First-principles data

Task: estimate the LAK on r2SCAN geometries result for an O atom (bonded to 2 In and 2 Zn; to 3 In and 1 Zn without the defect; 3.75 Å from the defect) at interstitial H (charge +1; as a hydroxyl; nearest metals In at 2.3 Å, Zn at 2.5 Å, In at 2.6 Å, Zn at 3.0 Å and In at 3.1 Å) in amorphous InGaZnO_x (In/Ga/Zn molar ratio 2/1/3) (remark: such values missed their lab check; a learned potential made the glass).
Answer: NQCC C_Q for ¹⁷O 2.72 MHz

Q: What does PBE0-D3(BJ)/SMD//B3LYP-D4 with 12 explicit outer waters give for H⁺ release from [Pb(C₃H₄N₂)(H₂O)₅]²⁺ yielding [Pb(C₃H₄N₂)(OH)(H₂O)₂]⁺ + 2 H₂O in water (ligand, in any protonation state: pyrazole) (remark: the same calculation in ωB97M-V/SMD missed its lab check; the method's mean absolute error on like measurements is 2.2 log units)?
A: The acid dissociation constant (pKa) at 25 °C is 5.1.

Task: estimate the r2SCAN+rVV10//rev-vdW-DF2 result for C₂H₂(ads) → CHC(ads) + H(ads) on Rh(111) at a CH₃C precoverage of 4.0 nm⁻² (cell cross-section 1.01 nm^2) (remark: not checked against measurements; the slab's lower magnetic state isn't used).
Answer: ΔEr (each adsorbed species calculated separately) 0.21 eV

Q: What does r²SCAN give for C at the Σ7 (21-30)[0001] symmetric tilt grain boundary in hcp Ru (substituting for Ru 0.2 Å from the boundary plane, one solute atom per 0.61 nm²) (remark: this method missed its lab check; the solute relaxes over 1 Å off that site)?
A: The segregation energy with respect to the interstitial solute in bulk Ru (negative if bound) is -0.04 eV.

Task: estimate the GGA-PBEsol result for HfO₂ (polar orthorhombic Pca2₁) doped with Ba on 3.12% of the cation sublattice and charge-balanced by vacancies on 1.56% of O sites (Hf₃₁BaO₆₃ SQS (one configuration), (001) film, in-plane strain +2% biaxial, single domain, long axis labelled 1, polarization axis labelled 3 with its sense taken from the fluorite parent) (remark: not checked against measurements).
Answer: C11 236 GPa, C22 335 GPa, C33 331 GPa, C23 99 GPa, C13 66 GPa and C12 68 GPa

Task: estimate the rev-vdW-DF2//r2SCAN+rVV10 result for the reaction Cu* + Cl* + 2 CNCH3(g) → Cu vacancy + CuCl(CNCH3)2(g) at a top Cu atom (originally bonded to 3 Cl) on CuCl(110) (1.60 nm^2 surface supercell) (remark: not checked against measurements; the whole slab distorted, so it may not be the real surface).
Answer: overall energy of reaction per atom etched -0.43 eV

Task: estimate the r2SCAN+rVV10 result for Zn/W co-substituted ZrO₂ (monoclinic, P21/c) with cation fractions of 3.12% and 3.12%, respectively (zero external stress, random alloy modelled by one Zr₃₀ZnWO₆₄ SQS).
Answer: mean static relative permittivity at constant strain 20.6, minimum principal value of the static relative permittivity tensor at fixed strain 16.8, intermediate principal component of the static permittivity tensor (clamped) 21.7 and ε_max^S (static, largest principal value) 23.3

Q: What does HSE06 ΔSCF on r2SCAN+rVV10 geometries give for an N atom (in C6H18HfN3; bonded to 2 C and Hf) of reacted Hf(NMe2)4 (split into C6H18HfN3 (on Hf and O) and C2H7N (with H from the slab, with no bond to the surface)) on hydroxylated m-HfO₂(-111) with terminal and bridging OH coverages of 2.3 and 2.3 nm⁻² (areal coverage of 0.76 per square nanometer) (remark: its lab check passed, but had no case like this; other products may be lower)?
A: The N 1s BE (vs. E_vac of the adsorbate-free surface, one-point calibration to experiment) is 402.63 eV.

Q: What does PBEsol ΔSCF on r2SCAN+rVV10 geometries give for a C atom (bonded to O and 3 C; one of 2 alike) of gaseous bis(1-dimethylamino-2-methyl-2-propoxo)tin (Sn(dmamp)2) (free gas-phase molecule)?
A: The C 1s core ionization energy (vacuum-level reference, calibrated using one measured peak) is 291.26 eV and the C 1s binding energy shift relative to C bonded to 4 H in gas-phase CH₄ is 0.42 eV.

Q: What does HSE06 ΔSCF on r2SCAN+rVV10 geometries give for a Cl atom (in Cl4Nb; bonded to Nb, and to Al of the surface; one of 2 alike) of reacted NbCl5 (split into Cl4Nb (on Al and O) and Cl (on Al)) on clean α-Al₂O₃(0001) slab (areal coverage of 0.73 per square nanometer) (remark: its lab check passed, but had no case like this; other products may be lower)?
A: The Cl 2p3/2 BE (vs. E_vac of the adsorbate-free surface, one-point calibration to experiment) is 204.54 eV.

Task: estimate the B2GP-PLYP-D3(BJ)//ωB97X-D3(BJ) result for gaseous MoCl2(CO)2 (name: dicarbonyldichloromolybdenum) (remark: the singlet is spin-contaminated, so the true gap is probably about twice this).
Answer: ΔE_elec(singlet − triplet) 0.19 eV

Task: estimate the scalar-relativistic MP2 result for an isolated pair of neutral Cu and Ru atoms (lowest electronic state found, relative to the separate atoms) (remark: not checked against measurements).
Answer: V(r = 0.7 Å) 568.7 eV, V(r = 0.8 Å) 328.2 eV, V(r = 0.9 Å) 197.9 eV, V(r = 1.3 Å) 27.79 eV, V(r = 1.4 Å) 16.91 eV and V(r = 1.6 Å) 6.047 eV

Task: estimate the HSE06 ΔSCF on r2SCAN geometries result for an O-on-N antisite (O_N) in Si₂N₂O in Cmc2₁ (charge -1, atom: O with 2 Si at 1.59 to 1.70 Å, part of the defect) (remark: such values missed their lab check).
Answer: O 1s core-level shift relative to the perfect crystal -1.86 eV

Task: estimate the a mean-field microkinetic model on rev-vdW-DF2 (worse than guessing on published processes) result for thermal ALD of TiSi2 on Si-terminated C54-TiSi2(111) from TiI4, then SiH3N(CH3)2 (doses: 10 Pa for 2 s then 100 Pa for 10 s, with 5 s purges) (remark: this model missed its lab check; some by-products' volatility is assumed; saturation is unsure, as dense layers rebuild the surface; self-limited growth, with solid C favoured).
Answer: net growth per cycle of silicon at a deposition temperature of 400 °C 0.45 atoms/nm² and net growth per cycle of titanium at a deposition temperature of 400 °C 0.22 atoms/nm²

Q: What does r2SCAN+rVV10 on rev-vdW-DF2 geometries give for an ordered monolayer of the phosphonic acid C6H7O3P (R-PO(OH)2 → RPO3H* + H*, R = phenyl, H* on a surface anion) on bare monoclinic ZrO₂(-111) substrate (packing density 2.25 molecules/nm², 1 per supercell) (remark: not checked against measurements; protons moved, so the layer isn't quite the equation's product)?
A: The average reaction energy per adsorbate (uncoated surface and gas as reference, negative = favourable) is -4.00 eV.

Q: What does HISS give for non-defect Al-O bond near the interface of a-Al₂O₃ covered by a-HfO₂ (0.3 Å into the amorphous Al2O3 from interface 2, total charge 0, reaction: among the atoms of Al-O + H2, a step that breaks H-H and forms Hf-H, Hf-H and O-H) (remark: one path at one site in one model; not checked against measurements)?
A: The energy change from the isolated neutral site and gaseous H₂ to the initial state is 0.58 eV and the relative energy of the final state (zero: separated neutral site and H₂ gas molecule) is 1.40 eV.